| compound | symmetry | functional | remark | result |
|---|---|---|---|---|
| Nd3Au3Bi4 | I-43d | r2SCAN+rVV10 | 4f levels left out | rate of change of the band gap with pressure 25.9 meV/GPa; computed ∂Eg/∂(ln V) -2.03 eV; computed volume deformation potential of the minimum direct band gap -1.49 eV; bulk modulus under hydrostatic loading 78.5 GPa |
| CuFeO3 | R-3 | r2SCAN+U | - | rate of change of the band gap with pressure 3.3 meV/GPa; computed ∂Eg/∂(ln V) -0.69 eV; computed volume deformation potential of the minimum direct band gap -0.79 eV; d(log moment)/d(log volume) 0.18; bulk modulus under hydrostatic loading 209 GPa |
| spinel ZnCo2S4 | - | r2SCAN | - | rate of change of the band gap with pressure -9.0 meV/GPa; computed ∂Eg/∂(ln V) 1.05 eV; bulk modulus under hydrostatic loading 117 GPa |
| GaSiO3 | P-31m | r2SCAN | - | rate of change of the band gap with pressure 73.7 meV/GPa; computed ∂Eg/∂(ln V) -11.2 eV; computed volume deformation potential of the minimum direct band gap -11.2 eV; bulk modulus under hydrostatic loading 153 GPa |
| NaLaFeWO6 | P21 | r2SCAN+U | - | rate of change of the band gap with pressure -29.5 meV/GPa; computed ∂Eg/∂(ln V) 3.85 eV; d(log moment)/d(log volume) 0.01; bulk modulus under hydrostatic loading 131 GPa |
| SrCa2V2O8 | R-3 | r2SCAN | - | rate of change of the band gap with pressure 9.8 meV/GPa; computed ∂Eg/∂(ln V) -0.96 eV; computed volume deformation potential of the minimum direct band gap -1.17 eV; bulk modulus under hydrostatic loading 98.1 GPa |
| Cs3Pb2(CO3)3I | C2/m | r2SCAN | - | rate of change of the band gap with pressure -40.7 meV/GPa; computed ∂Eg/∂(ln V) 0.63 eV; computed volume deformation potential of the minimum direct band gap -0.09 eV; bulk modulus under hydrostatic loading 15.5 GPa |
| C17H11NdO11 | P-1 | r2SCAN+rVV10 | 4f levels left out | rate of change of the band gap with pressure -58.4 meV/GPa; computed ∂Eg/∂(ln V) 0.89 eV; computed volume deformation potential of the minimum direct band gap 0.65 eV; bulk modulus under hydrostatic loading 15.2 GPa |
| Nd2Mo2O7 | I41/a | r2SCAN+U | 4f levels left out; 4f moments left out | rate of change of the band gap with pressure -12.4 meV/GPa; computed ∂Eg/∂(ln V) 2.37 eV; computed volume deformation potential of the minimum direct band gap 1.37 eV; d(log moment)/d(log volume) 0.17; bulk modulus under hydrostatic loading 191 GPa |
| BaYCuSe3 | Cmcm | r2SCAN+rVV10 | - | rate of change of the band gap with pressure -22.8 meV/GPa; computed ∂Eg/∂(ln V) 1.21 eV; computed volume deformation potential of the minimum direct band gap 0.07 eV; bulk modulus under hydrostatic loading 52.9 GPa |
| Ca6Si3O11(OH)2 | P-1 | r2SCAN | - | rate of change of the band gap with pressure 70.8 meV/GPa; computed ∂Eg/∂(ln V) -6.54 eV; computed volume deformation potential of the minimum direct band gap -6.54 eV; bulk modulus under hydrostatic loading 92.4 GPa |
| AgVWO6 | P-31c | r2SCAN | - | rate of change of the band gap with pressure -31.5 meV/GPa; computed ∂Eg/∂(ln V) 2.24 eV; computed volume deformation potential of the minimum direct band gap 2.16 eV; bulk modulus under hydrostatic loading 71.1 GPa |
| stannite-type Cu2MnGeSe4 | - | r2SCAN | - | rate of change of the band gap with pressure 43.5 meV/GPa; computed ∂Eg/∂(ln V) -2.81 eV; computed volume deformation potential of the minimum direct band gap -2.81 eV; d(log moment)/d(log volume) 0.10; bulk modulus under hydrostatic loading 64.6 GPa |
| Sr4ZrN4 | P-1 | r2SCAN | - | rate of change of the band gap with pressure 34.3 meV/GPa; computed ∂Eg/∂(ln V) -2.43 eV; computed volume deformation potential of the minimum direct band gap -3.10 eV; bulk modulus under hydrostatic loading 70.9 GPa |
| CrVMoO7 | P-1 | r2SCAN+U | - | rate of change of the band gap with pressure -26.6 meV/GPa; computed ∂Eg/∂(ln V) 2.10 eV; computed volume deformation potential of the minimum direct band gap 1.14 eV; d(log moment)/d(log volume) 0.14; bulk modulus under hydrostatic loading 79.1 GPa |
| InTiNbO6 | P-31c | r2SCAN | - | rate of change of the band gap with pressure 14.2 meV/GPa; computed ∂Eg/∂(ln V) -2.51 eV; computed volume deformation potential of the minimum direct band gap -3.07 eV; bulk modulus under hydrostatic loading 176 GPa |